Relaxed structures from a DFT study of interstitial C near the interface of SiO2 on the polar faces of 4H-SiC (model 3)

They can include metastable forms and reference structures, such as a clean host or a free molecule. Learned potentials proposed many of the starting structures, and made any amorphous part.

A periodic cell (C92H8O62Si119), relaxed in r2SCAN:
281
Lattice="11.0972 0 0 -0.4268 11.089 0 -0.2774 0.1456 26.3739" pbc="T T T"
C 8.058 0.721 0.639
C 7.164 3.718 0.63
C 4.143 4.444 0.608
C 3.327 7.428 0.551
C 8.526 8.849 0.633
C 0.064 0.025 0.679
C 5.04 1.493 0.722
C 10.165 2.969 0.721
C 1.187 5.175 0.743
C 5.509 9.624 0.685
C 2.002 2.167 0.813
C 9.34 5.896 0.819
C 6.341 6.67 0.758
C 0.379 8.107 0.766
C 2.434 10.377 0.806
Si 9.795 1.222 1.244
Si 6.761 1.978 1.291
Si 3.748 2.721 1.281
Si 8.875 4.183 1.317
Si 5.875 4.934 1.283
Si 2.898 5.695 1.253
Si 8.061 7.136 1.346
Si 5.04 7.903 1.286
Si 2.066 8.61 1.325
Si 10.234 9.379 1.271
Si 7.224 10.094 1.294
Si 4.202 10.857 1.296
Si 0.754 3.466 1.358
Si -0.067 6.404 1.373
Si 1.644 0.496 1.609
C 9.752 1.236 3.174
C 6.754 1.981 3.182
C 3.746 2.728 3.189
C 0.764 3.467 3.24
C 8.873 4.189 3.211
C 5.883 4.936 3.179
C 2.908 5.694 3.168
C 8.037 7.164 3.223
C 5.031 7.904 3.184
C 2.066 8.63 3.225
C 10.18 9.382 3.19
C 7.199 10.108 3.184
C 4.184 10.852 3.199
C -0.072 6.42 3.251
C 1.628 0.502 3.395
Si 6.331 0.251 3.816
Si 8.462 2.466 3.826
Si 5.463 3.217 3.818
Si 2.479 3.971 3.833
Si 7.596 5.429 3.83
Si 4.608 6.177 3.818
Si 6.747 8.39 3.828
Si 3.761 9.131 3.848
Si 8.902 10.608 3.831
Si 3.36 1.011 3.885
Si 0.328 1.756 3.895
Si 10.581 4.701 3.861
Si 1.635 6.911 3.857
Si 9.745 7.661 3.851
Si 0.774 9.84 3.898
C 6.324 0.26 5.718
C 8.456 2.479 5.726
C 5.464 3.225 5.716
C 2.479 3.974 5.733
C 7.595 5.444 5.726
C 4.606 6.186 5.718
C 9.737 7.67 5.748
C 6.739 8.399 5.725
C 3.755 9.142 5.744
C 8.889 10.615 5.734
C 3.343 1.014 5.767
C 0.337 1.758 5.774
C 10.586 4.712 5.752
C 1.631 6.923 5.751
C 0.77 9.866 5.784
Si 6.744 1.99 6.341
Si 5.884 4.955 6.345
Si 1.623 0.52 6.39
Si 9.73 1.252 6.371
Si 3.759 2.746 6.364
Si 0.772 3.487 6.38
Si 8.879 4.213 6.353
Si 2.906 5.696 6.37
Si -0.079 6.441 6.377
Si 8.025 7.173 6.354
Si 5.032 7.908 6.36
Si 2.054 8.643 6.395
Si 10.158 9.386 6.395
Si 7.177 10.119 6.354
Si 4.191 10.864 6.37
C 9.73 1.258 8.25
C 6.736 1.997 8.225
C 3.747 2.753 8.246
C 8.884 4.227 8.235
C 5.876 4.966 8.231
C 8.028 7.183 8.242
C 7.173 10.121 8.246
C 1.617 0.532 8.286
C 0.773 3.493 8.269
C 2.896 5.707 8.261
C -0.078 6.457 8.271
C 5.025 7.914 8.251
C 2.047 8.658 8.287
C 10.157 9.4 8.29
C 4.179 10.872 8.254
Si 7.168 3.734 8.833
Si 8.021 0.762 8.858
Si 5.018 1.518 8.866
Si 2.052 2.264 8.912
Si 10.158 2.984 8.872
Si 4.165 4.472 8.885
Si 1.192 5.223 8.908
Si 9.311 5.961 8.877
Si 6.321 6.695 8.864
Si 3.319 7.423 8.915
Si 0.341 8.18 8.939
Si 8.456 8.898 8.914
Si 5.46 9.64 8.878
Si 2.471 10.385 8.909
Si 10.574 11.127 8.924
C 8.011 0.761 10.732
C 5.003 1.528 10.75
C 7.169 3.747 10.698
C 6.325 6.707 10.744
C 2.051 2.281 10.823
C 10.155 2.984 10.753
C 4.153 4.483 10.779
C 1.183 5.236 10.809
C 9.324 5.975 10.765
C 3.307 7.428 10.827
C 8.462 8.898 10.833
C 5.452 9.643 10.765
C 2.463 10.401 10.804
C -0.534 11.145 10.837
C 0.342 8.203 10.863
Si 6.729 2.015 11.283
Si 8.887 4.24 11.314
Si 5.881 4.979 11.31
Si 1.612 0.554 11.438
Si 9.674 1.285 11.427
Si 0.745 3.511 11.412
Si 8.029 7.153 11.439
Si 5.031 7.914 11.39
Si 7.162 10.133 11.392
Si 4.179 10.887 11.387
Si 3.767 2.774 11.463
Si 2.878 5.699 11.473
Si -0.081 6.473 11.464
Si 2.056 8.694 11.487
Si 10.154 9.432 11.517
C 6.721 2.005 13.093
C 8.909 4.26 13.138
C 5.857 4.995 13.128
C 1.607 0.597 13.322
C 0.712 3.528 13.294
C 5.032 7.891 13.266
C 7.144 10.119 13.271
C 4.194 10.893 13.27
C 9.617 1.306 13.353
C 3.795 2.789 13.444
C 2.867 5.688 13.436
C -0.061 6.494 13.387
C 8.028 7.117 13.371
C 2.084 8.733 13.421
C 10.154 9.468 13.487
Si 6.325 0.345 13.777
Si 0.241 1.807 13.847
Si 3.363 1.034 13.913
Si 8.286 2.66 13.864
Si 5.649 3.307 13.891
Si 10.514 4.769 13.901
Si 7.538 5.271 13.888
Si 4.634 6.152 13.867
Si 6.742 8.362 13.854
Si 2.393 3.927 14.04
Si 1.651 7.011 14.034
Si 9.717 7.69 14.023
Si 3.856 9.175 13.957
Si 8.778 10.676 14.014
Si 0.808 10.002 14.067
C 7.163 3.735 15.115
O 6.439 0.585 15.394
O 3.424 0.863 15.536
O 0.082 1.902 15.459
O 10.201 4.847 15.535
O 4.847 5.968 15.482
H 9.704 7.657 15.506
O 6.7 8.279 15.482
O 4.222 9.178 15.59
O 2.056 3.66 15.676
O 1.759 7.239 15.668
O 1.012 10.261 15.713
O 8.45 10.729 15.652
H 7.161 3.731 16.201
Si 1.014 2.68 16.523
Si 5.54 8.787 16.496
Si 7.098 11.151 16.473
Si 2.395 0.191 16.587
Si 10.507 4.917 17.126
Si 4.674 6.101 17.074
Si 1.839 6.817 17.229
O 1.699 1.469 17.329
O 6.289 9.989 17.288
O 7.869 1.248 17.504
O 0.024 3.472 17.529
O 0.559 5.941 17.504
O 3.14 5.917 17.483
O 5.173 7.586 17.509
O 5.462 4.934 17.832
O 2.72 10.563 17.808
O 9.328 5.503 18.08
O 1.82 7.918 18.413
Si 7.519 1.754 18.98
O 6.912 3.244 19.023
Si 5.646 4.214 19.262
O 10.501 7.731 19.406
Si 2.543 10.612 19.417
Si 9.608 6.362 19.462
O 6.471 0.749 19.718
O 4.365 3.333 19.721
Si 0.904 8.285 19.717
O 8.895 1.818 19.831
O 1.126 9.9 19.827
O 2.999 1.036 20.007
O 8.147 6.791 19.974
O 3.793 9.731 19.956
O 5.964 5.347 20.374
O 5.886 8.034 20.408
O 10.379 5.35 20.478
Si 3.726 2.267 20.776
Si 6.748 6.714 20.762
Si 4.766 9.024 21.029
O 1.38 7.686 21.158
Si 6.187 0.699 21.328
Si 8.892 1.976 21.433
O 4.907 1.616 21.681
O 2.711 3.045 21.763
O 5.53 10.252 21.795
O 9.183 3.483 21.895
O 10.055 1.046 22.037
O 7.486 1.395 22.014
Si 10.221 4.729 21.958
O 2.742 5.677 22.026
O 3.858 8.098 21.985
Si 2.5 7.268 22.255
O 7.053 6.678 22.355
O 0.547 4.288 22.579
Si 2.173 4.291 22.642
O 9.514 5.828 22.907
O 9.573 9.65 22.868
Si 10.057 0.128 23.327
Si 8.039 6.114 23.496
O 2.161 7.508 23.849
C 9.697 8.879 23.994
O 0.372 0.367 24.052
O -0.443 8.169 24.122
O 2.661 4.207 24.202
O 7.479 4.814 24.204
O 8.866 0.294 24.412
O 4.118 8.979 24.635
O 6.718 9.094 24.634
O 6.114 0.24 24.741
O 7.482 2.417 24.656
O 5.192 3.769 24.673
O 4.223 6.266 24.753
O 8.145 7.097 24.755
Si 3.309 7.611 25.021
Si 6.748 3.758 25.14
Si 3.932 4.691 25.107
Si 7.558 0.911 25.163
Si 8.175 8.663 25.164
Si 5.376 9.793 25.216
Si 0.905 0.499 25.547
O 1.788 10.593 25.739
O 1.45 2.045 25.754
H 4.735 1.63 26
H 9.927 3.166 25.998
H 0.844 5.313 26.019
H 6.093 6.811 26.037
H 0.128 8.19 26.045
H 9.111 6.037 26.105

A periodic cell (C92H8O62Si119), relaxed in r2SCAN:
281
Lattice="11.0972 0 0 -0.4268 11.089 0 -0.2774 0.1456 26.3739" pbc="T T T"
C 4.116 4.483 0.614
C 3.281 7.476 0.553
C 8.42 8.968 0.637
C 0.019 0.098 0.657
C 8.02 0.782 0.654
C 5.004 1.536 0.72
C 10.124 3.03 0.725
C 7.125 3.75 0.688
C 1.142 5.223 0.733
C 0.324 8.159 0.729
C 1.964 2.222 0.811
C 9.272 5.976 0.783
C 6.281 6.709 0.775
C 5.434 9.686 0.755
C 2.372 10.438 0.778
Si 9.759 1.277 1.249
Si 2.857 5.736 1.248
Si 10.204 9.459 1.234
Si 6.721 2.017 1.31
Si 3.707 2.763 1.283
Si 8.835 4.24 1.322
Si 5.83 4.966 1.313
Si -0.115 6.459 1.344
Si 4.978 7.944 1.318
Si 2.014 8.67 1.305
Si 4.125 10.918 1.312
Si 0.716 3.513 1.36
Si 7.981 7.158 1.364
Si 7.127 10.196 1.363
Si 1.587 0.55 1.581
C 9.712 1.285 3.18
C 6.71 2.019 3.199
C 3.708 2.768 3.194
C 0.725 3.513 3.243
C 8.838 4.242 3.213
C 5.841 4.977 3.199
C 2.868 5.734 3.165
C -0.117 6.465 3.228
C 7.992 7.22 3.223
C 4.984 7.942 3.203
C 2.02 8.674 3.21
C 10.13 9.428 3.166
C 7.148 10.162 3.223
C 4.132 10.899 3.212
C 1.584 0.546 3.38
Si 6.277 0.301 3.843
Si 8.423 2.51 3.831
Si 5.421 3.253 3.832
Si 2.44 4.009 3.835
Si 7.556 5.468 3.838
Si 4.562 6.214 3.832
Si 1.593 6.953 3.844
Si 9.71 7.709 3.842
Si 6.697 8.437 3.846
Si 8.865 10.657 3.837
Si 3.308 1.052 3.89
Si 0.29 1.798 3.895
Si 10.546 4.746 3.861
Si 3.711 9.175 3.853
Si 0.729 9.887 3.884
C 6.283 0.292 5.734
C 8.421 2.513 5.729
C 5.428 3.255 5.726
C 2.444 4.005 5.734
C 7.561 5.478 5.729
C 4.569 6.215 5.726
C 1.594 6.955 5.742
C 9.702 7.703 5.74
C 6.702 8.429 5.734
C 3.716 9.173 5.747
C 8.854 10.646 5.737
C 3.303 1.046 5.771
C 0.302 1.79 5.775
C 10.553 4.747 5.751
C 0.732 9.898 5.775
Si 1.586 0.55 6.392
Si 9.697 1.284 6.374
Si 6.709 2.021 6.35
Si 3.722 2.774 6.371
Si 0.739 3.517 6.382
Si 8.848 4.245 6.356
Si 5.848 4.984 6.352
Si 2.868 5.725 6.372
Si -0.113 6.472 6.377
Si 7.993 7.204 6.359
Si 4.993 7.937 6.367
Si 2.015 8.672 6.393
Si 10.125 9.417 6.396
Si 7.142 10.15 6.362
Si 4.15 10.894 6.378
C 6.706 2.017 8.23
C 3.717 2.772 8.25
C 8.856 4.247 8.236
C 5.848 4.985 8.235
C 8 7.203 8.243
C 7.143 10.14 8.249
C 1.586 0.55 8.287
C 9.7 1.278 8.251
C 0.745 3.513 8.271
C 2.865 5.726 8.262
C -0.106 6.478 8.27
C 4.994 7.933 8.254
C 2.015 8.676 8.286
C 10.129 9.419 8.29
C 4.146 10.89 8.259
Si 7.141 3.752 8.837
Si 10.972 0.055 8.927
Si 7.994 0.781 8.861
Si 4.988 1.535 8.871
Si 2.023 2.28 8.917
Si 10.13 3.002 8.875
Si 4.136 4.49 8.888
Si 1.164 5.24 8.912
Si 9.285 5.979 8.88
Si 6.294 6.713 8.867
Si 3.289 7.44 8.92
Si 0.312 8.197 8.943
Si 8.43 8.915 8.916
Si 5.43 9.656 8.881
Si 2.439 10.401 8.912
C 7.989 0.768 10.732
C 7.149 3.753 10.699
C 6.304 6.714 10.745
C 10.967 0.063 10.839
C 4.979 1.532 10.753
C 2.028 2.286 10.826
C 10.133 2.991 10.754
C 4.131 4.489 10.78
C 1.161 5.242 10.814
C 9.304 5.982 10.767
C 3.283 7.434 10.831
C 8.442 8.904 10.831
C 5.428 9.648 10.765
C 2.436 10.404 10.805
C 0.32 8.21 10.866
Si 6.708 2.02 11.284
Si 8.867 4.246 11.318
Si 5.861 4.984 11.309
Si 1.59 0.557 11.442
Si 9.652 1.292 11.429
Si 0.724 3.515 11.417
Si 8.01 7.158 11.44
Si 5.009 7.917 11.395
Si 7.141 10.136 11.386
Si 4.153 10.887 11.387
Si 3.746 2.778 11.468
Si 2.86 5.702 11.48
Si -0.1 6.479 11.472
Si 2.034 8.697 11.497
Si 10.134 9.438 11.522
C 6.704 1.997 13.093
C 8.897 4.258 13.141
C 5.847 4.986 13.123
C 1.592 0.59 13.325
C 0.696 3.522 13.299
C 5.017 7.88 13.27
C 7.126 10.112 13.258
C 4.169 10.879 13.265
C 9.601 1.304 13.354
C 3.78 2.783 13.444
C 2.859 5.676 13.441
C -0.072 6.491 13.394
C 8.016 7.113 13.367
C 2.067 8.722 13.433
C 10.139 9.467 13.492
Si 6.3 0.329 13.758
Si 6.728 8.356 13.849
Si 3.348 1.026 13.916
Si 0.227 1.798 13.85
Si 8.271 2.655 13.863
Si 5.636 3.299 13.892
Si 10.503 4.765 13.905
Si 7.524 5.266 13.888
Si 4.629 6.135 13.877
Si 2.378 3.914 14.048
Si 1.647 6.995 14.046
Si 9.703 7.687 14.027
Si 3.842 9.159 13.97
Si 8.757 10.671 14.009
Si 0.798 9.996 14.082
C 7.151 3.727 15.111
O 6.377 0.529 15.371
O 3.416 0.859 15.537
O 0.08 1.867 15.463
O 10.209 4.843 15.54
O 4.877 5.919 15.485
H 9.686 7.653 15.509
O 6.696 8.264 15.474
O 4.21 9.133 15.603
O 8.413 10.716 15.64
O 2.041 3.633 15.68
O 1.803 7.183 15.681
O 1.026 10.244 15.727
H 7.157 3.714 16.196
Si 7.047 11.123 16.447
Si 1.006 2.644 16.532
Si 5.536 8.742 16.504
Si 2.413 0.174 16.606
Si 10.532 4.895 17.128
Si 4.754 6.015 17.091
Si 1.914 6.738 17.237
O 1.701 1.445 17.346
O 6.273 9.957 17.288
O 7.758 1.276 17.413
O 0.002 3.429 17.526
O 3.215 5.829 17.494
O 0.631 5.863 17.512
O 5.221 7.518 17.512
O 5.587 4.851 17.825
O 2.777 10.566 17.814
O 9.368 5.513 18.076
O 1.906 7.852 18.408
Si 7.593 1.628 18.962
O 7.154 3.189 19.12
Si 5.833 4.128 19.259
O -0.494 7.661 19.432
Si 2.67 10.56 19.433
Si 9.694 6.304 19.488
O 9.014 1.271 19.642
O 6.462 0.724 19.705
O 4.558 3.228 19.7
Si 1.004 8.235 19.717
O 1.25 9.845 19.838
O 3.911 9.626 19.903
O 8.262 6.759 20.05
O 3.19 0.957 20.09
O 10.448 5.228 20.444
O 6.082 5.291 20.352
O 5.977 7.959 20.492
Si 3.924 2.217 20.813
Si 6.849 6.642 20.804
Si 4.861 8.992 21.044
Si 9.265 1.355 21.241
O 1.464 7.625 21.159
Si 6.351 0.668 21.339
O 10.049 2.742 21.417
Si 10.398 4.258 21.736
O 5.12 1.642 21.759
O 2.897 3.049 21.75
O 5.598 10.234 21.794
O 10.157 0.209 21.891
O 7.751 1.271 21.91
O 3.919 8.13 22.03
O 2.909 5.683 22.075
Si 2.583 7.261 22.268
O 7.141 6.492 22.399
O 0.701 4.329 22.533
Si 2.313 4.276 22.625
O 9.162 4.729 22.653
O 8.539 9.434 22.969
Si 8.245 5.816 23.352
Si 9.678 10.746 23.445
O 2.155 7.552 23.845
O 9.263 6.937 23.945
O 0.294 0.654 23.963
Si 9.129 8.521 24.134
O 2.723 4.182 24.205
O 10.451 9.424 24.335
O 8.975 0.362 24.486
O 7.532 5.138 24.623
O 7.451 2.479 24.659
O 5.258 3.876 24.666
O 4.201 8.956 24.65
O 5.875 11.172 24.704
O 4.203 6.301 24.773
Si 3.296 7.639 25.029
Si 7.653 0.947 25.142
Si 3.953 4.722 25.115
O 6.767 8.784 25.08
Si 6.781 3.837 25.213
Si 5.396 9.762 25.332
Si 0.84 0.594 25.45
C 7.961 8.826 25.622
O 1.744 10.691 25.717
O 1.415 2.127 25.765
H 4.707 1.666 25.996
H 9.899 3.211 26.002
H 0.812 5.337 26.008
H 0.115 8.298 26.008
H 9.009 6.126 26.066
H 6.025 6.816 26.057

A periodic cell (C92H8O62Si119), relaxed in r2SCAN:
281
Lattice="11.0972 0 0 -0.4268 11.089 0 -0.2774 0.1456 26.3739" pbc="T T T"
C 9.179 9.162 0.229
C 4.107 4.476 0.607
C 3.316 7.47 0.568
C 7.928 8.777 0.551
C 0.131 0.171 0.731
C 8.055 0.761 0.674
C 5.039 1.534 0.719
C 10.134 3.035 0.725
C 7.132 3.754 0.691
C 1.148 5.235 0.737
C 5.427 9.662 0.687
C 2.006 2.24 0.765
C 9.277 6.013 0.791
C 6.233 6.637 0.788
C 0.461 8.154 0.798
C 2.419 10.434 0.841
Si 9.785 1.284 1.275
Si 6.753 2.015 1.321
Si 3.738 2.764 1.262
Si 0.736 3.518 1.338
Si 8.848 4.265 1.318
Si 5.813 4.939 1.322
Si 2.868 5.739 1.255
Si 5.006 7.935 1.305
Si 4.174 10.902 1.292
Si -0.103 6.473 1.365
Si 7.91 7.154 1.357
Si 2.116 8.656 1.373
Si 10.506 9.552 1.377
Si 7.082 10.155 1.367
Si 1.681 0.611 1.621
C 9.738 1.287 3.194
C 6.733 2.021 3.208
C 3.729 2.766 3.185
C 0.75 3.509 3.23
C 8.856 4.243 3.214
C 5.852 4.968 3.21
C 2.885 5.735 3.172
C -0.096 6.466 3.244
C 7.999 7.199 3.24
C 5.008 7.943 3.205
C 10.174 9.437 3.215
C 7.156 10.168 3.241
C 4.168 10.898 3.212
C 2.059 8.674 3.26
C 1.624 0.557 3.409
Si 8.444 2.515 3.836
Si 5.44 3.252 3.837
Si 2.462 4.008 3.832
Si 7.571 5.468 3.849
Si 4.584 6.216 3.835
Si 9.716 7.697 3.844
Si 8.874 10.661 3.842
Si 6.302 0.302 3.858
Si 3.352 1.054 3.902
Si 0.316 1.802 3.905
Si 10.565 4.744 3.859
Si 1.615 6.95 3.864
Si 6.722 8.432 3.853
Si 3.754 9.177 3.873
Si 0.778 9.895 3.93
C 6.302 0.298 5.75
C 8.44 2.514 5.736
C 5.444 3.255 5.733
C 2.463 4.005 5.736
C 7.577 5.472 5.742
C 4.587 6.218 5.733
C 9.719 7.704 5.746
C 6.72 8.43 5.745
C 8.873 10.648 5.744
C 3.33 1.048 5.783
C 0.323 1.793 5.784
C 10.572 4.745 5.753
C 1.613 6.955 5.758
C 3.743 9.178 5.765
C 0.759 9.904 5.804
Si 1.61 0.557 6.405
Si 9.715 1.285 6.379
Si 6.727 2.024 6.358
Si 3.742 2.777 6.378
Si 0.758 3.519 6.387
Si 8.865 4.244 6.362
Si 5.866 4.984 6.357
Si 2.888 5.725 6.378
Si -0.097 6.472 6.38
Si 8.009 7.203 6.363
Si 5.016 7.938 6.377
Si 2.042 8.672 6.407
Si 10.142 9.418 6.402
Si 7.16 10.15 6.368
Si 4.174 10.898 6.393
C 6.723 2.021 8.239
C 8.873 4.249 8.242
C 5.863 4.987 8.242
C 8.017 7.204 8.249
C 1.604 0.555 8.298
C 9.717 1.28 8.257
C 3.734 2.776 8.258
C 0.761 3.516 8.275
C 2.882 5.727 8.268
C -0.091 6.479 8.274
C 5.011 7.935 8.264
C 2.034 8.678 8.297
C 10.146 9.421 8.296
C 7.16 10.143 8.257
C 4.164 10.894 8.271
Si 7.157 3.755 8.842
Si 10.989 0.058 8.931
Si 8.01 0.783 8.866
Si 5.005 1.539 8.878
Si 2.04 2.285 8.922
Si 10.147 3.004 8.878
Si 4.152 4.493 8.894
Si 1.179 5.243 8.914
Si 9.3 5.981 8.883
Si 6.31 6.714 8.871
Si 3.306 7.442 8.924
Si 0.329 8.198 8.945
Si 8.445 8.917 8.919
Si 5.447 9.659 8.887
Si 2.457 10.404 8.92
C 8.002 0.772 10.738
C 7.161 3.757 10.705
C 6.317 6.717 10.749
C 10.981 0.066 10.843
C 4.993 1.538 10.761
C 2.042 2.291 10.831
C 10.147 2.994 10.758
C 4.144 4.494 10.786
C 1.173 5.245 10.814
C 9.317 5.985 10.77
C 3.296 7.437 10.834
C 8.455 8.907 10.834
C 5.442 9.653 10.77
C 2.451 10.409 10.813
C 0.334 8.212 10.867
Si 6.721 2.024 11.29
Si 8.879 4.249 11.317
Si 5.874 4.988 11.312
Si 1.603 0.562 11.444
Si 9.666 1.294 11.432
Si 0.737 3.519 11.418
Si 8.023 7.161 11.44
Si 5.022 7.923 11.393
Si 7.154 10.139 11.389
Si 4.168 10.893 11.393
Si 3.759 2.783 11.472
Si 2.868 5.706 11.478
Si -0.088 6.482 11.47
Si 2.047 8.7 11.497
Si 10.147 9.44 11.519
C 6.715 2.002 13.1
C 8.905 4.26 13.14
C 5.855 4.993 13.128
C 1.603 0.596 13.327
C 0.707 3.526 13.299
C 5.026 7.889 13.265
C 7.138 10.114 13.262
C 4.184 10.887 13.274
C 9.612 1.305 13.358
C 2.861 5.685 13.437
C -0.064 6.494 13.392
C 8.027 7.116 13.368
C 2.078 8.729 13.434
C 3.79 2.789 13.451
C 10.152 9.467 13.483
Si 6.317 0.334 13.767
Si 6.738 8.358 13.847
Si 3.359 1.032 13.919
Si 0.237 1.803 13.851
Si 8.282 2.659 13.867
Si 5.646 3.307 13.896
Si 10.512 4.767 13.897
Si 7.535 5.272 13.888
Si 4.629 6.148 13.858
Si 2.388 3.923 14.047
Si 1.649 7.004 14.044
Si 9.713 7.69 14.024
Si 3.852 9.166 13.969
Si 8.775 10.666 14.001
Si 0.804 10 14.074
C 7.162 3.735 15.115
O 6.418 0.535 15.384
O 3.422 0.855 15.542
O 0.09 1.878 15.464
O 10.211 4.835 15.53
O 4.84 5.955 15.468
H 9.698 7.659 15.507
O 6.701 8.256 15.473
O 4.22 9.14 15.603
O 8.446 10.68 15.635
O 2.051 3.647 15.682
O 1.778 7.205 15.682
O 1.012 10.252 15.72
H 7.168 3.727 16.2
Si 7.089 11.097 16.443
Si 1.017 2.657 16.53
Si 5.543 8.74 16.5
Si 2.401 0.177 16.596
Si 10.518 4.893 17.116
Si 4.705 6.04 17.064
Si 1.869 6.767 17.239
O 1.707 1.454 17.344
O 6.293 9.947 17.287
O 7.866 1.224 17.423
O 0.013 3.441 17.528
O 0.588 5.892 17.512
O 3.175 5.869 17.498
O 5.213 7.521 17.512
O 5.508 4.828 17.743
O 2.739 10.541 17.805
O 9.331 5.496 18.045
O 1.846 7.862 18.43
Si 7.58 1.661 18.928
O 7.042 3.182 19.012
Si 5.721 4.102 19.169
Si 9.643 6.31 19.444
O 10.515 7.694 19.408
Si 2.594 10.543 19.417
O 4.462 3.182 19.605
O 6.503 0.684 19.661
O 8.99 1.549 19.714
Si 0.92 8.246 19.72
O 1.161 9.858 19.823
O 3.832 9.611 19.907
O 8.188 6.707 19.999
O 3.09 0.943 20.062
O 5.957 5.258 20.265
O 10.461 5.269 20.393
O 5.91 7.912 20.477
Si 6.766 6.57 20.739
Si 3.859 2.195 20.752
Si 4.787 8.941 21.025
O 1.361 7.667 21.182
Si 6.281 0.611 21.28
Si 9.053 1.713 21.312
O 5.056 1.587 21.665
O 2.919 3.053 21.738
O 9.336 3.243 21.663
O 5.56 10.181 21.744
Si 10.337 4.491 21.801
O 7.635 1.209 21.942
O 10.215 0.829 21.975
O 3.846 8.088 22.013
O 2.738 5.689 22.081
O 7.066 6.341 22.314
Si 2.48 7.277 22.291
O 0.662 4.085 22.431
Si 2.265 4.237 22.614
O 9.588 5.444 22.841
O 8.976 9.659 22.944
Si 9.601 11.112 23.349
Si 8.195 5.982 23.398
O 2.091 7.606 23.867
O 8.688 7.307 24.139
Si 8.26 8.825 24.14
O -0.049 11.213 24.065
O 2.685 4.169 24.193
O 6.671 8.935 24.279
O 8.978 0.635 24.42
O 5.241 3.951 24.648
O 7.609 5.054 24.554
O 6.284 0.151 24.75
O 7.37 2.506 24.664
O 4.124 6.319 24.742
O 4.16 8.993 24.658
Si 3.271 7.686 25.037
Si 3.912 4.745 25.107
Si 7.603 1.009 25.185
Si 6.753 3.871 25.217
Si 5.518 9.698 25.203
O 9.284 9.375 25.355
Si 0.901 0.485 25.539
O 1.458 2.043 25.712
O 1.783 10.587 25.78
H 4.757 1.657 25.995
H 9.892 3.208 26
H 0.817 5.367 26.012
H 9.013 6.178 26.073
H 6.03 6.802 26.069
H 0.194 8.32 26.077
